Yb<sub>6</sub>Nb<sub>13</sub>C<sub>18</sub> (space group R-3m), interstitial hydrogen
functional: DFT-r2SCAN
E<sub>bind</sub> (single H interstitial): 0.56 eV
effective volume of one added hydrogen atom: 3.2 Å3
difference in total cell magnetic moment (with minus without one interstitial H atom): 0.01 μB

W<sub>8</sub>OsSi<sub>18</sub> (space group I4/mmm), interstitial hydrogen
functional: DFT-r2SCAN
E<sub>bind</sub> (single H interstitial): -1.81 eV
effective volume of one added hydrogen atom: 3.6 Å3
difference in total cell magnetic moment (with minus without one interstitial H atom): 0.00 μB